First-principles data

DFT (r2SCAN) gives triclinic LaB<sub>2</sub>O<sub>4</sub>Cl [P-1, No. 2] a ΔE<sub>f</sub> of -2.96 eV per atom. r2SCAN+rVV10 predicts that rhombohedral PrTlTe<sub>2</sub> [R-3m, No. 166] has a 1D u<sub>rms</sub>(Tl) at 0 K of 0.045 Å, a 1D u<sub>rms</sub>(Pr) at 0 K of 0.039 Å and a 1D u<sub>rms</sub>(Te) at 0 K of 0.041 Å. r2SCAN+rVV10 gives monoclinic Ga<sub>2</sub>BaAs<sub>2</sub> [P2<sub>1</sub>/c, No. 14] an energy above the convex hull of 0.0 meV/atom, an atomization energy per atom of 3.70 eV per atom and a calculated density of 5.56 g cm⁻³. In experiments on Ga2BaAs2 (phase not stated), the density is 5.53 g/cm³ (200 K, calculated from X-ray cell). HSE06 + spin-orbit coupling gives holes in HgCdTe2 [Pmn21] a peak relaxation-time-normalized power factor at room temperature of 4.3 ×10¹⁰ W/(m K² s), a peak relaxation-time-normalized power factor at 600 K of 13 ×10¹⁰ W/(m K² s) and a peak relaxation-time-normalized power factor at 900 K of 23 ×10¹⁰ W/(m K² s).